SnSiO4 (P2)
functional: DFT (PBEsol)
electron band mass: 0.54 mₑ

monoclinic Al2Ga2P3As (No. 8)
functional: PW91
electron band mass: 0.11 mₑ

monoclinic Na3I2Cl (No. 15)
functional: DFT (PBEsol)
electron band mass: 0.30 mₑ

tetragonal WCaPbBaO6 (No. 82)
functional: r2SCAN meta-GGA
electron band mass: 0.89 mₑ

monoclinic GaAgBr4 (No. 12), isolated sheet, 2-layer
functional: PBE+D3
electron band mass: 0.50 mₑ

rhombohedral SnPbSTe (No. 160)
functional: GLLB-SC
electron band mass: 0.16 mₑ

orthorhombic Cd2Y2RbCsN4 (No. 16)
functional: DFT (PBEsol)
electron band mass: 0.28 mₑ

monoclinic Ge4S2SeTe (No. 6), isolated sheet, 2-layer
functional: DFT-LDA
electron band mass: 0.19 mₑ

MgGeTi2O6 (R3)
functional: r2SCAN meta-GGA
electron band mass: 2.41 mₑ

monoclinic SnPb2GeCl8 (No. 6)
functional: DFT (PBEsol)
remark: doubtful
electron band mass: 1.04 mₑ

trigonal ZnHgMgTe3 (No. 156)
functional: DFT (PBEsol)
electron band mass: 0.05 mₑ

monoclinic AgPS3 (No. 12)
functional: r2SCAN meta-GGA
electron band mass: 1.42 mₑ

SnGeS4, isolated sheet
functional: DFT (PBEsol)
electron band mass: 0.40 mₑ

monoclinic Sn2Zn2As3P (No. 5)
functional: r2SCAN meta-GGA
electron band mass: 0.04 mₑ

trigonal Al6Sb5As (No. 157)
functional: DFT (PBEsol)
electron band mass: 0.13 mₑ

orthorhombic Sn3MgO4 (No. 25)
functional: revTPSS
electron band mass: 0.40 mₑ

monoclinic ZrHf2S6 (No. 12)
functional: PBE+D3(BJ)
remark: doubtful
electron band mass: 0.58 mₑ

orthorhombic Sn2SSe (No. 38), isolated sheet, 2-layer
functional: DFT-LDA
electron band mass: 0.09 mₑ

monoclinic Hf2S3Se (No. 8), isolated sheet, 2-layer
functional: r²SCAN+rVV10
remark: doubtful
electron band mass: 0.41 mₑ

triclinic Ti6ZrHfO16 (No. 1)
functional: DFT-LDA
electron band mass: 0.71 mₑ

monoclinic Ga2AlIn2Y3N8 (No. 8)
functional: DFT (PBEsol)
remark: doubtful
electron band mass: 0.19 mₑ

SrPbHfTiO6 (I-4)
functional: DFT (PBEsol)
electron band mass: 0.78 mₑ

trigonal Ti3SrBa2O9 (No. 164)
functional: DFT (PBE)
electron band mass: 0.60 mₑ

trigonal PbCa2F6 (No. 164)
functional: DFT (PBE)
electron band mass: 0.75 mₑ